Relaxed structures from a DFT study of interstitial H near the interface of amorphous La2O3 on amorphous HfO2

They can include metastable forms and reference structures, such as a clean host or a free molecule. Learned potentials proposed many of the starting structures, and made any amorphous part.

A periodic cell (HHf40La36O134, charge +1), relaxed in r2SCAN:
211
Lattice="11 0 0 0 11 0 0 0 24.8596" pbc="T T T"
La 1.99 9.166 0.087
La 1.235 4.694 0.308
O 4.438 6.158 0.291
Hf 9.686 7.114 0.342
O 8.286 2.161 0.369
O 0.609 7.345 0.85
La 7.622 10.548 0.913
O 0.728 10.823 0.882
La 4.372 1.948 1.101
O 8.902 8.527 1.449
O 0.317 3.028 1.502
La 7.599 4.361 1.451
O 5.928 8.567 1.579
O 9.505 5.652 1.743
O 2.908 8.545 2.058
O 6.01 0.601 2.258
O 3.698 3.81 2.36
La 4.041 6.017 2.832
La 0.753 0.809 2.966
O 6.382 5.712 3.043
O 3.245 0.826 3.173
La 4.573 9.789 3.217
La 0.777 7.973 3.296
O 9.487 0.149 3.397
La 7.718 7.7 3.396
O 8.17 3.479 3.53
La 10.6 4.288 3.683
O 1.582 5.896 3.793
La 7.576 1.244 3.99
La 3.458 2.791 4.536
O 9.74 7.847 4.476
O 6.627 9.41 4.509
O 1.076 10.018 4.471
O 0.968 2.592 4.55
O 4.287 4.963 5.041
O 3.882 8.213 4.988
O 5.781 2.276 5.253
La 6.615 4.522 5.263
La 9.867 10.074 5.681
O 7.327 6.672 5.812
O 9.993 4.379 5.872
O 8.505 0.944 6.192
La 2.642 10.496 6.171
La 2.592 6.405 6.284
O 0.677 7.675 6.534
La 5.701 8.251 6.499
La 9.608 6.57 6.635
O 2.817 1.946 6.742
La 0.47 2.638 6.91
O 5.069 10.51 7.063
O 0.582 10.89 7.188
La 6.59 1.275 7.386
O 1.637 4.579 7.653
O 9.098 8.846 7.671
O 3.051 8.753 7.831
O 6.447 3.565 7.93
O 4.297 5.872 7.91
La 3.886 3.522 8.264
La 0.677 8.879 8.53
O 9.584 6.013 8.955
O 5.88 8.178 9.098
La 4.391 10.065 9.256
O 0.468 2.398 9.354
O 7.37 0.242 9.53
O 4.447 1.427 9.552
La 7.666 4.83 9.555
La 8.036 8.918 9.698
La 0.564 4.973 9.913
La 3.942 6.707 9.927
O 1.676 7.168 10.068
O 2.138 10.295 10.117
La 9.666 1.004 10.17
O 2.888 4.154 10.348
O 10.227 9.617 10.426
O 8.996 3.317 10.551
La 2.109 1.44 10.726
O 5.836 4.098 11.158
La 6.142 1.79 11.308
O 7.78 6.006 11.7
O 4.016 8.762 11.689
La 1.091 8.869 11.81
H 3.646 9.631 11.896
O 8.358 1.161 12.157
O 0.088 1.295 12.207
O 4.429 5.998 12.299
O 10.73 7.011 12.342
O 7.625 9.54 12.343
O 3.853 1.658 12.381
O 0.924 4.601 12.407
La 3.179 3.964 12.717
Hf 6.362 5.166 12.82
La 9.618 3.208 12.877
La 8.638 7.664 13.114
O 2.077 10.693 13.213
O 7.203 3.325 13.35
O 2.189 7.458 13.538
Hf 4.212 7.63 13.515
O 6.025 0.779 13.626
Hf 8.043 10.958 13.65
O 6.226 7.188 13.737
Hf 0.716 6.119 13.807
Hf 3.881 0.417 14.044
Hf 0.435 0.556 14.132
O 9.915 9.853 14.078
O 4.386 9.451 14.428
O 5.215 4.415 14.469
O 9.606 1.495 14.561
O 1.365 2.251 14.614
O 10.588 4.529 14.719
O 7.919 5.821 14.817
O 2.4 5.01 14.868
Hf 6.306 2.478 14.965
O 10.323 7.226 15.021
O 4.206 2.043 15.096
O 7.676 8.985 15.425
O 4.436 7.08 15.517
O 7.502 0.792 15.679
Hf 6.612 7.111 15.796
O 2.726 10.898 15.917
Hf 1.137 3.686 15.951
Hf 9.741 8.918 16.049
O 8.077 3.341 16.073
Hf 4.131 4.846 16.142
Hf 9.39 5.402 16.155
O 10.996 10.976 16.182
Hf 3.971 9.129 16.442
O 5.134 0.035 16.479
Hf 9.299 1.434 16.69
O 5.454 3.055 16.883
O 2.897 3.416 16.896
O 0.401 5.653 16.878
O 8.646 7.168 17.022
Hf 6.85 10.274 17.049
Hf 3.773 1.526 17.198
O 10.695 2.901 17.152
O 5.942 5.582 17.199
O 2.253 8.378 17.189
O 5.783 8.463 17.224
O 8.847 10.424 17.424
O 3.344 6.018 17.628
Hf 1.451 10.331 17.558
O 10.858 8.896 17.733
Hf 7.118 3.664 17.888
O 1.855 1.359 18.053
O 8.777 4.87 18.066
O 7.887 1.805 18.201
Hf 1.427 6.591 18.292
O 3.505 10.317 18.271
O 1.425 4.507 19.005
Hf 4.829 6.251 18.969
O 6.267 10.322 18.992
O 10.121 1.036 19.072
O 4.635 1.685 19.143
Hf 0.588 2.626 19.163
Hf 8.89 6.505 19.209
O 8.481 8.49 19.212
Hf 9.861 9.992 19.324
O 6.846 6.5 19.631
O 0.936 10.285 19.566
O 10.863 6.936 19.65
O 4.472 4.545 19.826
O 7.058 3.42 19.885
Hf 4.488 10.783 19.957
O 2.735 6.631 20.079
O 4.787 7.95 20.075
Hf 6.694 8.614 20.15
O 9.957 3.273 20.312
Hf 8.451 1.841 20.353
O 1.737 2.596 20.83
Hf 5.275 2.835 20.797
Hf 2.442 4.669 20.822
O 8.504 10.742 20.781
O 10.35 9.092 21.242
O 3.168 9.645 21.165
O 9.071 5.84 21.284
O 5.762 9.946 21.412
O 0.655 5.195 21.503
Hf 1.234 9.927 21.478
O 6.722 1.66 21.637
O 4.141 1.051 21.658
Hf 3.627 7.636 21.848
O 7.582 7.929 21.796
Hf 10.831 7.01 21.939
O 3.741 3.496 22.02
Hf 10.12 4.024 22.274
O 6.132 4.224 22.309
O 9.1 2.179 22.412
O 1.551 8.103 22.429
Hf 7.368 5.93 22.504
Hf 8.581 9.555 22.537
O 2.999 5.835 22.589
O 1.096 0.428 22.683
O 5.394 6.674 22.681
Hf 2.494 2.002 22.809
Hf 5.012 10.701 23.13
O 0.663 3.118 23.355
O 8.407 4.378 23.431
O 9.721 8.077 23.374
Hf 7.269 2.55 23.493
Hf 4.522 4.761 23.614
O 4.129 8.808 23.649
O 10.616 5.732 23.66
O 6.717 9.424 23.835
O 9.09 10.73 23.965
O 3.373 0.565 24.126
O 6.068 0.976 24.205
O 3.088 3.376 24.364
O 7.44 6.617 24.452
La 10.492 1.429 24.569
Hf 5.705 7.739 24.651
O 5.861 3.619 24.772

A periodic cell (HHf40La36O134, charge +1), relaxed in r2SCAN:
211
Lattice="11 0 0 0 11 0 0 0 24.8596" pbc="T T T"
La 1.979 9.205 0.104
La 1.222 4.729 0.266
O 4.398 6.151 0.313
O 8.261 2.14 0.372
Hf 9.677 7.135 0.367
O 0.592 7.384 0.869
La 7.586 10.547 0.898
O 0.709 10.845 0.924
La 4.39 1.943 1.119
O 0.332 3.065 1.5
La 7.579 4.357 1.472
O 8.877 8.548 1.456
O 5.899 8.575 1.585
O 9.5 5.646 1.73
O 2.905 8.621 2.069
O 6.046 0.621 2.278
O 3.853 3.806 2.431
La 4.094 6.025 2.885
La 0.82 0.85 3
O 3.298 0.874 3.142
O 6.43 5.736 3.075
La 0.838 8.054 3.343
La 4.596 9.813 3.254
La 7.739 7.755 3.448
O 9.595 0.183 3.517
O 8.201 3.448 3.518
La 10.634 4.348 3.61
O 1.645 5.961 3.776
La 7.616 1.193 4.048
O 1.054 2.686 4.513
O 9.788 7.911 4.482
O 6.682 9.501 4.504
La 3.544 2.796 4.558
O 1.213 10.104 4.554
O 3.982 8.189 4.973
O 4.35 4.922 5.14
O 5.825 2.25 5.311
La 6.752 4.514 5.277
O 9.975 4.466 5.792
O 7.399 6.705 5.819
La 9.982 10.14 5.756
O 8.593 0.981 6.27
La 2.644 6.508 6.269
La 2.749 10.562 6.301
O 0.736 7.801 6.497
La 9.671 6.648 6.629
La 5.74 8.23 6.597
La 0.469 2.804 6.819
O 2.863 2.022 6.893
O 5.174 10.476 7.148
O 0.67 10.979 7.32
La 6.62 1.265 7.451
O 1.692 4.722 7.561
O 9.195 8.869 7.709
O 6.556 3.697 7.795
O 4.433 6.03 7.846
O 3.171 8.784 7.857
La 4.13 3.736 8.046
La 0.787 8.901 8.561
O 9.636 6.048 8.971
O 0.354 2.638 9.162
O 6.014 8.152 9.171
O 4.781 1.492 9.351
La 4.54 10 9.448
O 7.504 0.187 9.574
La 7.715 4.853 9.55
La 0.659 5.064 9.847
La 8.197 8.886 9.761
La 9.802 1.01 9.991
La 2.373 1.645 9.959
La 4.036 6.662 10.007
O 1.777 7.161 10.019
O 2.249 10.394 10.013
O 2.945 4.119 10.236
O 10.372 9.707 10.405
O 8.709 3.098 10.541
O 5.879 4.121 11.087
La 6.41 1.819 11.234
O 3.963 8.591 11.594
O 0.575 1.653 11.739
O 7.845 5.918 11.75
La 1.345 8.95 11.787
O 3.84 1.522 12.094
O 8.695 1.046 12.205
H 1.066 1 12.282
O 0.908 4.676 12.365
O 4.358 5.837 12.36
O 10.805 7.165 12.351
O 7.794 9.498 12.402
La 3.075 3.791 12.672
Hf 6.347 5.096 12.809
La 9.771 3.097 12.871
La 8.667 7.575 13.149
O 7.26 3.263 13.316
Hf 4.206 7.643 13.337
O 1.911 10.794 13.277
O 6.108 0.75 13.504
O 2.195 7.51 13.604
Hf 3.931 0.364 13.739
O 6.202 7.142 13.678
Hf 8.202 10.921 13.705
Hf 0.726 6.166 13.785
O 5.204 4.285 14.439
O 4.319 9.434 14.374
O 9.982 9.817 14.393
O 9.74 1.393 14.633
O 1.258 2.278 14.588
Hf 0.592 0.403 14.705
O 10.548 4.511 14.683
O 2.357 4.99 14.826
O 4.147 1.887 14.921
Hf 6.281 2.402 14.893
O 7.84 5.763 14.852
O 10.266 7.122 15.045
O 4.403 7.022 15.465
O 7.606 8.889 15.465
O 7.49 0.74 15.657
Hf 6.508 7.061 15.751
O 2.48 10.811 15.899
Hf 1.084 3.712 15.955
O 8.043 3.286 16.078
Hf 4.079 4.84 16.064
Hf 9.319 5.29 16.147
Hf 9.634 8.716 16.188
Hf 3.889 9.066 16.358
O 5.036 10.965 16.438
O 10.98 0.141 16.586
Hf 9.236 1.417 16.795
O 5.403 2.928 16.797
O 2.884 3.353 16.793
O 0.346 5.6 16.887
Hf 6.769 10.221 17.012
O 8.618 7.071 17.065
Hf 3.744 1.483 17.156
O 10.656 2.908 17.172
O 5.87 5.505 17.177
O 2.224 8.305 17.239
O 5.68 8.417 17.189
O 8.768 10.34 17.446
O 3.281 5.94 17.605
Hf 1.459 10.253 17.715
O 10.841 8.833 17.798
Hf 7.013 3.614 17.866
O 1.892 1.347 18.127
O 8.694 4.79 18.074
O 7.76 1.749 18.214
Hf 1.378 6.54 18.301
O 3.488 10.27 18.251
Hf 4.757 6.212 18.947
O 1.406 4.444 19.003
O 6.221 10.252 18.968
O 10.002 1.056 19.052
O 4.621 1.651 19.119
Hf 0.565 2.584 19.172
Hf 8.837 6.422 19.225
O 8.459 8.427 19.244
Hf 9.775 9.989 19.342
O 6.786 6.467 19.593
O 0.833 10.366 19.646
O 10.813 6.859 19.66
O 4.424 4.507 19.819
O 7.005 3.407 19.875
Hf 4.455 10.755 19.949
O 2.687 6.587 20.068
O 4.74 7.891 20.091
Hf 6.648 8.558 20.142
O 9.923 3.26 20.327
Hf 8.402 1.847 20.359
Hf 5.233 2.807 20.794
Hf 2.405 4.631 20.832
O 8.462 10.732 20.795
O 1.693 2.57 20.864
O 3.096 9.611 21.12
O 10.307 9.055 21.244
O 9.023 5.803 21.304
O 5.71 9.914 21.397
O 0.622 5.167 21.511
Hf 1.181 9.906 21.528
O 4.097 1.021 21.648
O 6.676 1.643 21.647
O 7.527 7.897 21.8
Hf 10.789 6.984 21.936
Hf 3.586 7.615 21.853
O 3.717 3.472 22.037
Hf 10.086 4.002 22.286
O 6.109 4.211 22.309
O 9.057 2.166 22.417
O 1.509 8.075 22.445
Hf 7.336 5.916 22.544
Hf 8.533 9.528 22.545
O 2.964 5.81 22.593
O 1.075 0.394 22.748
O 5.355 6.651 22.708
Hf 2.463 1.987 22.836
Hf 4.992 10.695 23.122
O 0.635 3.098 23.367
O 9.66 8.037 23.37
Hf 7.242 2.544 23.501
O 8.385 4.365 23.464
Hf 4.501 4.75 23.623
O 4.097 8.804 23.633
O 10.596 5.725 23.668
O 6.687 9.416 23.828
O 9.086 10.703 23.958
O 3.365 0.554 24.133
O 6.048 0.963 24.21
O 3.068 3.37 24.387
O 7.393 6.61 24.482
La 10.464 1.426 24.606
Hf 5.663 7.729 24.669
O 5.847 3.62 24.773

A periodic cell (HHf40La36O134, charge -1), relaxed in r2SCAN:
211
Lattice="11 0 0 0 11 0 0 0 24.8596" pbc="T T T"
La 2.008 9.146 0.114
O 4.426 6.184 0.275
Hf 9.677 7.096 0.343
O 8.28 2.222 0.353
La 1.242 4.677 0.355
O 0.593 7.352 0.865
O 0.786 10.832 0.863
La 7.673 10.578 0.988
La 4.331 1.954 1.096
O 0.313 3.017 1.509
La 7.552 4.385 1.464
O 8.876 8.473 1.473
O 5.889 8.591 1.586
O 9.516 5.596 1.703
O 2.873 8.527 2.108
O 5.963 0.635 2.259
O 3.555 3.844 2.306
La 3.956 6.037 2.825
O 9.278 0.288 2.875
La 0.647 0.791 2.955
O 6.289 5.726 3.023
O 3.175 0.836 3.103
La 4.535 9.821 3.249
La 0.681 7.988 3.317
La 7.615 7.714 3.424
O 8.104 3.538 3.559
La 10.546 4.296 3.683
O 1.482 5.912 3.771
La 7.522 1.289 3.976
O 0.879 2.569 4.528
La 3.36 2.779 4.504
O 9.644 7.864 4.476
O 6.588 9.457 4.511
O 0.899 10.05 4.502
O 4.179 4.961 5.003
O 3.797 8.284 5.024
O 5.669 2.286 5.223
La 6.489 4.536 5.301
O 7.242 6.683 5.783
La 9.743 10.013 5.825
O 9.989 4.389 5.88
O 8.442 0.932 6.101
La 2.518 6.448 6.328
La 2.52 10.408 6.259
O 0.541 7.694 6.52
La 9.505 6.553 6.64
La 5.622 8.238 6.604
O 2.749 1.904 6.693
La 0.444 2.646 6.902
O 5.023 10.46 7.159
O 0.436 10.83 7.267
La 6.505 1.275 7.371
O 1.669 4.55 7.599
O 8.952 8.841 7.705
O 6.456 3.606 7.842
O 4.286 5.89 7.827
O 2.91 8.67 7.809
La 3.852 3.527 8.209
La 0.489 8.764 8.623
O 9.664 5.938 8.911
O 5.821 8.147 9.099
O 0.593 2.424 9.313
O 7.651 0.588 9.388
La 4.204 9.998 9.384
O 4.437 1.433 9.48
La 7.759 4.771 9.574
La 7.795 9.238 9.845
La 0.563 4.923 9.952
La 3.951 6.616 9.963
O 1.665 7.09 10.021
O 1.925 10.37 10.046
La 9.859 0.996 10.175
O 2.926 4.112 10.346
O 10.121 9.566 10.466
O 9.256 3.399 10.561
La 2.195 1.492 10.72
H 5.867 10.41 10.893
O 5.93 4.119 11.099
La 6.189 1.694 11.246
O 3.805 8.532 11.567
O 7.926 5.879 11.764
La 1.309 8.851 11.819
O 8.436 1.141 12.131
O 0.175 1.374 12.255
O 4.441 5.892 12.343
O 3.922 1.653 12.365
O 10.858 7.034 12.367
O 7.732 9.504 12.402
O 0.989 4.611 12.452
La 3.203 3.922 12.776
Hf 6.398 5.129 12.8
La 9.652 3.238 12.887
La 8.747 7.629 13.078
O 2.103 10.721 13.24
O 7.24 3.3 13.344
Hf 4.251 7.694 13.319
O 6.099 0.76 13.623
O 2.257 7.487 13.648
Hf 8.111 10.971 13.65
O 6.268 7.182 13.655
Hf 0.791 6.136 13.853
Hf 3.95 0.362 13.976
O 9.96 9.865 14.149
Hf 0.483 0.582 14.156
O 4.475 9.426 14.417
O 5.261 4.368 14.477
O 9.631 1.499 14.564
O 1.395 2.269 14.68
O 10.636 4.537 14.749
O 7.941 5.826 14.843
Hf 6.335 2.451 14.948
O 2.436 5.008 14.896
O 10.355 7.218 15.028
O 4.238 1.978 15.068
O 7.699 8.954 15.449
O 4.497 7.045 15.475
O 7.539 0.771 15.693
Hf 6.597 7.116 15.724
O 2.762 10.856 15.909
Hf 1.177 3.703 16.01
O 8.116 3.332 16.069
Hf 4.176 4.881 16.124
Hf 9.764 8.899 16.066
O 0.034 0.036 16.227
Hf 9.416 5.405 16.161
Hf 3.997 9.088 16.403
O 5.167 0.002 16.487
Hf 9.332 1.427 16.681
O 5.5 3.008 16.869
O 2.97 3.421 16.89
O 0.438 5.666 16.893
Hf 6.878 10.242 17.045
O 8.742 7.173 17.058
Hf 3.811 1.513 17.164
O 10.713 2.905 17.182
O 5.976 5.568 17.2
O 2.274 8.363 17.181
O 5.798 8.433 17.222
O 8.877 10.422 17.439
O 3.375 6.033 17.631
Hf 1.492 10.335 17.557
O 10.899 8.907 17.741
Hf 7.147 3.649 17.873
O 1.892 1.369 18.049
O 8.796 4.867 18.07
O 7.94 1.809 18.215
Hf 1.46 6.625 18.291
O 3.531 10.298 18.27
O 1.453 4.497 18.994
Hf 4.873 6.255 18.955
O 6.291 10.314 18.99
O 10.152 1.033 19.132
O 4.658 1.681 19.134
Hf 0.604 2.619 19.172
Hf 8.923 6.514 19.194
O 8.505 8.499 19.225
Hf 9.89 9.995 19.336
O 6.88 6.506 19.643
O 0.969 10.283 19.572
O 10.89 6.947 19.654
O 4.491 4.558 19.823
O 7.068 3.421 19.878
Hf 4.507 10.783 19.948
O 2.741 6.646 20.079
O 4.812 7.946 20.072
Hf 6.718 8.62 20.157
O 9.973 3.284 20.321
Hf 8.47 1.845 20.361
O 1.749 2.601 20.839
Hf 5.286 2.836 20.784
Hf 2.459 4.679 20.809
O 8.515 10.74 20.798
O 3.185 9.645 21.16
O 9.094 5.857 21.287
O 10.371 9.099 21.255
O 5.772 9.948 21.413
O 0.672 5.195 21.499
Hf 1.253 9.931 21.488
O 4.15 1.054 21.649
O 6.729 1.666 21.633
Hf 3.646 7.647 21.842
O 7.598 7.939 21.806
Hf 10.848 7.012 21.947
O 3.753 3.503 22.009
Hf 10.136 4.031 22.283
O 6.137 4.238 22.303
O 9.105 2.187 22.421
O 1.569 8.11 22.441
Hf 7.377 5.941 22.492
O 3.013 5.846 22.572
Hf 8.586 9.563 22.561
O 1.102 0.442 22.677
O 5.404 6.691 22.675
Hf 2.497 2.012 22.803
Hf 5.034 10.716 23.132
O 0.662 3.116 23.371
O 8.414 4.401 23.414
O 9.728 8.075 23.381
Hf 7.266 2.573 23.492
Hf 4.523 4.78 23.606
O 10.64 5.734 23.659
O 4.141 8.824 23.651
O 6.732 9.433 23.834
O 9.107 10.728 23.994
O 3.386 0.58 24.115
O 6.077 0.997 24.203
O 3.086 3.39 24.344
O 7.436 6.617 24.45
La 10.481 1.437 24.597
Hf 5.718 7.764 24.655
O 5.846 3.637 24.77

A periodic cell (HHf40La36O134, charge +1), relaxed in r2SCAN:
211
Lattice="11 0 0 0 11 0 0 0 24.8596" pbc="T T T"
La 1.968 9.171 0.086
La 1.221 4.7 0.296
O 4.424 6.147 0.301
Hf 9.671 7.112 0.348
O 8.273 2.155 0.369
O 0.596 7.342 0.856
La 7.605 10.541 0.911
O 0.707 10.824 0.893
La 4.366 1.945 1.109
O 0.314 3.034 1.507
La 7.584 4.351 1.462
O 8.89 8.526 1.457
O 5.914 8.554 1.589
O 9.489 5.649 1.749
O 2.893 8.562 2.059
O 6.006 0.595 2.262
O 3.732 3.804 2.384
La 4.047 6.018 2.848
La 0.759 0.805 2.98
O 6.384 5.713 3.056
O 3.245 0.831 3.182
La 4.567 9.787 3.221
La 0.785 7.974 3.304
O 9.503 0.146 3.436
La 7.723 7.698 3.411
O 8.168 3.463 3.534
La 10.598 4.285 3.677
O 1.588 5.897 3.795
La 7.572 1.225 4.007
La 3.457 2.797 4.547
O 9.752 7.844 4.493
O 6.637 9.424 4.512
O 1.093 10.018 4.499
O 0.965 2.595 4.559
O 3.903 8.196 4.982
O 4.289 4.96 5.072
O 5.775 2.259 5.257
La 6.622 4.511 5.28
La 9.885 10.079 5.695
O 7.334 6.67 5.823
O 9.987 4.374 5.872
O 8.505 0.935 6.218
La 2.663 10.533 6.198
La 2.621 6.424 6.308
La 5.714 8.271 6.502
La 9.616 6.561 6.647
O 0.688 7.652 6.576
O 2.805 1.964 6.771
La 0.45 2.669 6.92
O 5.082 10.515 7.085
O 0.595 10.896 7.229
La 6.58 1.274 7.403
O 1.641 4.599 7.665
O 9.118 8.828 7.667
O 3.064 8.79 7.827
O 6.431 3.596 7.87
O 4.299 5.878 7.96
La 3.9 3.531 8.263
La 0.717 8.883 8.541
O 9.575 5.971 8.981
O 5.907 8.149 9.078
La 4.406 10.072 9.315
O 0.352 2.47 9.37
O 7.336 0.171 9.534
O 4.487 1.43 9.515
La 7.612 4.821 9.532
La 8.055 8.88 9.668
La 0.635 5.039 9.904
La 4.041 6.712 9.985
O 1.782 7.198 10.107
O 2.152 10.291 10.13
La 9.623 0.979 10.151
O 2.84 4.029 10.359
O 10.211 9.612 10.435
O 8.623 3.11 10.541
La 2.081 1.483 10.657
O 5.767 4.137 11.119
La 6.182 1.814 11.285
O 7.824 5.88 11.759
O 4.571 8.772 11.75
La 1.074 8.945 11.825
H 5.512 9.024 11.905
O 8.352 1.048 12.189
O 0.064 1.334 12.181
O 3.788 1.627 12.345
O 10.724 7.047 12.318
O 7.439 9.438 12.349
O 0.898 4.623 12.387
O 4.368 5.94 12.359
La 3.134 3.905 12.753
Hf 6.309 5.126 12.822
La 9.536 3.196 12.852
La 8.621 7.603 13.109
O 7.138 3.269 13.32
O 1.986 10.667 13.278
O 2.195 7.484 13.451
Hf 4.206 7.622 13.531
O 5.971 0.74 13.596
Hf 7.941 10.858 13.644
O 6.218 7.133 13.735
Hf 0.712 6.133 13.771
Hf 3.821 0.367 13.986
Hf 0.366 0.6 14.12
O 9.833 9.866 14.054
O 5.189 4.363 14.479
O 4.369 9.435 14.478
O 9.597 1.576 14.58
O 1.369 2.263 14.586
O 10.566 4.54 14.687
O 7.911 5.8 14.836
O 2.374 5.035 14.863
Hf 6.257 2.419 14.959
O 10.318 7.236 15.001
O 4.177 1.974 15.072
O 7.649 8.958 15.42
O 4.441 7.054 15.522
O 7.484 0.748 15.65
Hf 6.603 7.09 15.803
Hf 1.109 3.69 15.928
O 2.729 10.883 15.949
Hf 9.724 8.919 16.036
O 8.036 3.309 16.069
Hf 4.113 4.842 16.144
Hf 9.387 5.391 16.159
O 10.975 10.958 16.152
O 5.135 0.032 16.542
Hf 3.961 9.127 16.478
Hf 9.266 1.439 16.68
O 5.416 3.026 16.87
O 2.871 3.406 16.865
O 0.384 5.648 16.875
O 8.646 7.159 17.021
O 10.673 2.905 17.139
Hf 6.84 10.251 17.072
Hf 3.745 1.509 17.186
O 5.924 5.557 17.205
O 2.233 8.364 17.191
O 5.778 8.44 17.245
O 8.836 10.419 17.418
O 3.329 6.011 17.633
Hf 1.427 10.322 17.552
O 10.837 8.895 17.724
Hf 7.082 3.648 17.874
O 1.826 1.35 18.047
O 8.744 4.856 18.059
O 7.85 1.783 18.192
Hf 1.41 6.582 18.295
O 3.474 10.294 18.299
O 1.411 4.5 19.003
Hf 4.812 6.242 18.977
O 6.254 10.31 19.012
O 10.098 1.033 19.061
O 4.605 1.676 19.149
Hf 0.57 2.62 19.156
Hf 8.87 6.494 19.203
O 8.459 8.482 19.211
Hf 9.84 9.987 19.32
O 6.829 6.491 19.636
O 10.841 6.928 19.645
O 0.911 10.279 19.565
O 4.45 4.537 19.83
O 7.034 3.408 19.874
Hf 4.471 10.778 19.966
O 2.714 6.622 20.083
O 4.769 7.935 20.089
Hf 6.675 8.601 20.16
Hf 8.431 1.836 20.347
O 9.937 3.268 20.306
O 1.715 2.588 20.829
Hf 5.255 2.825 20.796
Hf 2.422 4.66 20.825
O 8.492 10.739 20.782
O 10.33 9.082 21.241
O 3.151 9.639 21.177
O 9.053 5.832 21.284
O 5.744 9.935 21.424
O 0.636 5.191 21.503
Hf 1.215 9.921 21.477
O 6.706 1.655 21.636
O 4.124 1.043 21.669
O 7.569 7.922 21.805
Hf 10.809 7.005 21.94
Hf 3.607 7.628 21.857
O 3.722 3.489 22.024
Hf 10.102 4.017 22.27
O 6.116 4.216 22.309
O 9.084 2.173 22.408
O 1.531 8.096 22.43
Hf 7.352 5.922 22.509
Hf 8.567 9.551 22.538
O 2.979 5.826 22.598
O 1.08 0.418 22.688
O 5.378 6.665 22.69
Hf 2.478 1.993 22.815
Hf 4.994 10.691 23.138
O 0.647 3.114 23.354
O 8.392 4.37 23.431
O 9.709 8.077 23.381
Hf 7.255 2.543 23.492
Hf 4.508 4.753 23.617
O 10.597 5.729 23.661
O 4.111 8.798 23.659
O 6.7 9.416 23.844
O 9.075 10.729 23.964
O 3.354 0.558 24.136
O 6.053 0.969 24.207
O 3.075 3.369 24.373
O 7.427 6.611 24.457
La 10.477 1.429 24.576
Hf 5.689 7.729 24.66
O 5.85 3.613 24.773
